With PBE+D3(BJ), we obtain for monoclinic zirconium tetraiodide (ZrI4) (No. 15) (-2.25% biaxial strain in (001), no Poisson relaxation) an average nearest-neighbor distance of 2.776 Å, a d_min(Zr–first shell) of 2.708 Å and a distance from Zr to its farthest first-shell neighbor of 3.009 Å. Calculations on hexagonal MoSSe (No. 187) (ε = +3% along [11-20], all other strain components zero) with rev-vdW-DF2 yield an average nearest-neighbor distance of 2.473 Å, a d_min(S–first shell) of 2.423 Å and a distance from S to its farthest first-shell neighbor of 2.445 Å. With DFT (PBEsol), we obtain for wurtzite InN (P63mc) (-2.25% biaxial strain in the (0001) plane, other dimensions held) an average nearest-neighbor distance of 2.119 Å, a d_min(N–first shell) of 2.119 Å and a distance from N to its farthest first-shell neighbor of 2.130 Å. With DFT (PBEsol), we obtain for rhombohedral Zn3InAlO6 (No. 160) (-3% biaxial strain in (0001), no Poisson relaxation) an average nearest-neighbor distance of 1.919 Å, a d_min(Zn–first shell) of 1.924 Å and a distance from Zn to its farthest first-shell neighbor of 1.943 Å. Calculations on colquiriite-type LiCaCrF6 ([1-100]–[0001] shear strain: +2.25%) with DFT (PBEsol) yield an average nearest-neighbor distance of 1.954 Å, a d_min(Li–first shell) of 2.003 Å and a distance from Li to its farthest first-shell neighbor of 2.031 Å. Calculations on an isolated sheet of ordered Ge0.5Sn0.5Se2 (+0.8% in-plane biaxial strain) with DFT (PBE) yield an average nearest-neighbor distance of 2.637 Å, a thickness d from the bottommost to the topmost atom of 3.123 Å, a d_min(Sn–first shell) of 2.728 Å and a distance from Sn to its farthest first-shell neighbor of 2.738 Å. Calculations on monoclinic ordered W0.25Mo0.75S0.25Te1.75 (No. 6) ([010]–[001] shear strain: +6.75%) with r2SCAN+D3(BJ) yield an average nearest-neighbor distance of 2.673 Å, a d_min(W–first shell) of 2.575 Å and a distance from W to its farthest first-shell neighbor of 2.957 Å. Calculations on trigonal Rb2PtC2 (No. 164) (with the lattice vectors of K2PtC2) with DFT (PBE) yield an average nearest-neighbor distance of 2.126 Å and an average Rb-site bond length (3 nearest neighbors) of 3.054 Å.